CuAgCdSiSe2Te2 [#5], at the lattice parameters of CuAgZnSiSe2Te2 / DFT (PBEsol) (remark: doubtful: the gap is so narrow that the bands may be inverted) / electron band mass 0.06 m₀
Ga7P2As4Sb [#160] / DFT (PBEsol) / calculated bandgap 0.00 eV
WPd7 [I4/mmm], at 6 GPa / EAM (force field) / V/N 14.8 A^3/atom
BaRu3Ni2 [#191] / PET-OMat-S (machine-learned potential) / formation energy per atom 0.40 eV per atom
C5H6N2O5 [#2], biaxial ε∥ = +2.4%, (001) plane / HSE06+D3(BJ) / calculated bandgap 3.64 eV
Hg3Zn3Se4Te2 [P3m1], -3% uniaxial strain along [0001] / Stillinger-Weber (force field) / total energy per atom referenced to zero strain 5.124 meV/atom / uniaxial stress (tension positive) -1.985 GPa
Ta3TiMn8Al4 [#221] / PBEsol+SOC / magnetic moment per atom 0.56 Bohr magnetons per atom
yttrium dodecaboride [#225] / HSE06 hybrid DFT / formation energy per atom -0.25 eV per atom
BeCaO2 [#122], biaxial ε∥ = +1.5%, (001) plane / HSE06 hybrid DFT / V/N 10.2 A^3/atom
MgC4O4 [I41/amd] / MACE-MPA-0 (machine-learned potential) (remark: without LO-TO splitting) / highest-frequency Γ mode without LO–TO splitting 2239 1/cm
USn3 [P4/mmm], +4.5% biaxial strain in the (110) plane / DFT (PBEsol) / electronic density of states near the Fermi level (within about 0.4 eV) 1.739 states/eV per atom / total energy per atom referenced to zero strain 44.88 meV/atom / ⟨σ∥⟩ (tension positive) 6.094 GPa
MgAu2Ga [#225] / DFT (PBEsol) (remark: without LO-TO splitting) / highest-frequency Γ mode without LO–TO splitting 237 1/cm
LiHgPS4 [#82] / HSE06 hybrid DFT / calculated minimum direct band gap 3.574 eV / hole conductivity effective mass (directional harmonic mean) 0.977 m₀
Mg4CdHgS6 [#1], at the lattice parameters of Mg4CdHgSe6 / GW (G₀W₀@r2SCAN) / calculated minimum direct band gap 3.045 eV
CoRuBr6 [#12] / vdW-DF2 (remark: doubtful: it includes the strain energy of another functional's geometry) / formation energy per atom -0.51 eV per atom
K2CN2 [C2/m] / DFT (PBEsol) / V/N 17.5 A^3/atom